Computed values

compound  system  functional  remark  infrared intensity (per cell, summed over both in-plane directions) [km/mol]
alpha-cristobalite SiO₂ (101) surface carrying 4.9 × 10¹⁴ single silanols/cm²  band of the umbrella of CH3 bonded to Si (2 modes per cell) at the reacting site after the step O-H* + SiMe3(OMe) → O-SiMe2(OMe)* + CH4, 1.6 nm² per periodic cell  DFT (PBEsol)  not checked against measurements; the product may have lower forms; rough, from few k-points  68